Simulation summary

Compound  Space group  Case  Theory  Remark  Result
YAuSi  P6₃mc  La_Y defect, 1 out of 8  DFT-r2SCAN  -  substitution energy 0.10 eV
Sc2Fe2CSn2  C2/m  (010) surface, 5.1 Å film  r2SCAN+rVV10  -  surface energy 1.71 J/m2
GdV2O4  I41/amd  Ta substituting for Gd, 1 in 4  DFT-PBEsol  not the ground state  lattice constant a 6.696 Å; lattice constant c 6.628 Å; mean distance from the doped site to its 4 nearest neighbours 2.082 Å; change in volume per atom -3.380 %
Rh2O3(II)-type Fe₂O₃  Pbcn  (100) face, thickness t = 3.4 Å  PBEsol+DMFT  -  largest lasting moment of a d shell in the paramagnet 4.674 μB; largest instantaneous moment of a d shell 4.704 μB
1T-TiSe2  P-3m1  -  r2SCAN+D3(BJ)  doubtful: the average over energy may be far from the value at the Fermi level itself, and can even change the other way  density of states within about 0.4 eV of the Fermi level 0.283 states/eV per atom
LaH2Cl  R-3m  sheet, 1 layer  r2SCAN+D3(BJ)  -  ionization energy 6.47 eV
CaGa₂SiN₄  I4̄2m  (100) face, thickness t = 4.9 Å  HISS+SOC  -  computed band gap 1.73 eV
Pd₃In  Pm3̄m  -  SCAN  -  density of states within about 0.4 eV of the Fermi level 0.721 states/eV per atom
RbKMg₂H₆  P4/mmm  Ba_K defect, 1 out of 4  DFT-r2SCAN  -  lattice constant a 4.095 Å; lattice constant c 8.170 Å; mean distance from the doped site to its 12 nearest neighbours 2.792 Å; change in volume per atom 3.413 %
Sr₂IrCu₃Ga₄  P4̄m2  Vac_Sr (q = 0) defect, 30-atom simulation cell, with respect to the elemental phases  SevenNet-l3i5 (machine-learned potential)  -  defect formation energy 2.74 eV
ZrTiI4  Cm  sheet, 2 layers  TM  doubtful  electron affinity 3.86 eV
KInO₂  R3̄m  Vac_K (q = 0) defect, simulation box of 28 atoms  optB86b-vdW  -  net spin moment of the cell 1 μB; largest spin moment on one atom 0.081 μB
cinnabar CdTe  -  Se_Te defect, 1 out of 12  DFT-r2SCAN  -  substitution energy -0.29 eV
Sc₄AsS₄  I4/m  -  DFT (LDA)  -  density of states within about 0.4 eV of the Fermi level 0.311 states/eV per atom
Au₆AgIn₂  -  (100)-oriented slab, ~9 Å thick, outermost In replaced by Cd  DFT-PBEsol  -  work function 4.51 eV
Sn2ZnO3  Pmmn  -  DFT (LDA)  -  volume 16.7 Å³/atom
NbNi₂Al₃  P4/mmm  -  WC  -  lowest optical phonon at the zone centre (negative if imaginary) 128.7 cm⁻¹
TiSnS4  P21/c  (010) surface, 9.2 Å film  N12  -  computed smallest direct gap 0.607 eV
ScTiPd2  P4/mmm  (110) surface, 6.7 Å film  DFT-r2SCAN  -  work function 3.77 eV
Ca₉In₄N  P1̄  Vac_Ca (q = 0) defect (13-fold site), simulation box of 28 atoms  DFT-PBEsol  -  density of states within about 0.4 eV of the Fermi level 0.672 states/eV per atom
R-Nb₂O₅  -  (010) face, thickness t = 9.6 Å  BLYP  doubtful: it includes the strain energy of another functional's geometry  surface energy 0.58 J/m2
Ti₂MnSe₃S₃  Cm  -  DFT-PBEsol  -  density of states within about 0.4 eV of the Fermi level 0.355 states/eV per atom; spin polarisation near the Fermi level -11.84 %; largest spin moment on one atom 2.762 μB
Mo₃GeSi₅  Imm2  (110) face, thickness t = 12.2 Å  v2-sregTM  -  density of states within about 0.2 eV of the Fermi level 0.313 states/eV per atom
Ba₂CuO₃  Immm  (100) face, thickness t = 9.4 Å  DFT (LDA)  -  work function 2.91 eV
Mg₃SnSe₄  I4̄2m  -  MS0  -  hole mass (harmonic mean over directions) 0.748 m_e
CdGa₄Sb₄S  R3m  (112̄0) face, thickness t = 6.4 Å  DFT-HSE06  -  surface energy 0.51 J/m2
Zr₃GeO₈  I4̄2m  Oᵢ (q = 0) defect, simulation box of 24 atoms  r2SCAN-L  -  computed widest gap near the Fermi level 4.025 eV; computed gap between filled and empty levels 4.025 eV
InPbClI₂  Cmcm  -  DFT-PBEsol  -  mean electron mass 0.40 m_e
TaNbAs₂Se₂  C2/c  -  DFT-PBEsol  -  density of states within about 0.4 eV of the Fermi level 0.615 states/eV per atom; highest zone-centre vibration of the computed cell 287.3 cm⁻¹
BaLaAl₂Ge₂  P3̄m1  Vac_Al (q = 0) defect, 54-atom simulation cell, with respect to the elemental phases  DFT-PBEsol  -  defect formation energy 0.64 eV
Hf₂PbC  P6₃/mmc  (112̄0) face, thickness t = 5.0 Å  rev-vdW-DF2  -  density of states within about 0.2 eV of the Fermi level 0.675 states/eV per atom
TiIrP  P31m  S substituting for P (9-fold site), 1 in 9  SCAN+rVV10  -  substitution energy 0.89 eV